First-principles data

A (01-18)-oriented surface of Ca1 O2 Zr2 in R-3m was studied in r2SCAN meta-GGA, where its work function equals 3.0 eV.